Simulation summary

formula & space group & case & method & remark & result \\
\hline
CoAgCu$_{3}$ & Imm2 & - & EAM (force field) & doubtful: it relaxed to a cell whose proportions differ from the given one's by over 8%; without LO-TO splitting & top optical phonon 254 cm-1 \\
LiBeIrCu & F$\bar{4}$3m & neutral point defect Li$_{\mathrm{Be}}$, 32-atom simulation cell & DFT (r2SCAN) & - & mean outward shift of the defect site's first shell of neighbours 0.053 Å; largest shift of a host atom 0.073 Å \\
W$_{2}$MoSi$_{6}$ & C2/m & - & PET-MAD-S 1.6 (machine-learned potential) & without LO-TO splitting & top optical phonon 441 cm-1 \\
TaPbS$_{2}$ & P6$_{3}$/mmc & (11$\bar{2}$0) facet, thickness t = 5.1 Å & PET-OMAD-S (machine-learned potential) & - & surface energy 1.08 J/m2 \\
ScSbSTe$_{2}$ & R3m & two-dimensional crystal, 2L & optB88-vdW & doubtful & ionization energy 3.42 eV \\
Ga$_{2}$Al$_{4}$SbPAs$_{4}$ & C222 & - & DFT (r2SCAN) & - & hole mass (harmonic mean over directions) 0.237 m_e \\
antimony(III) telluride & R$\bar{3}$m & two-dimensional crystal, 1 ML & DFT (LDA) & - & calculated smallest direct gap 0.833 eV \\
CaAl$_{2}$Si$_{2}$ & P$\bar{3}$m1 & neutral point defect V$_{\mathrm{Si}}$, (0001) biaxial strain ε = +1%, 30-atom cell, relative to the pure elements & DFT (PBE) & - & defect formation energy 1.78 eV \\